Calculated properties

We ran DFT-PBEsol on BaPd2PSb (#99) and found that its bulk modulus K is 62 GPa.
When Hf2Zr3TaN6 (#156) ((0001) biaxial strain, ε = -1.5%) is calculated with DFT-PBE, the mean density of states in a window of roughly ±0.4 eV centred on EF is 0.302 states/eV per atom, the strain energy is 9.886 meV atom⁻¹ and the mean in-plane stress σ∥ (positive = tensile) is -9.002 GPa.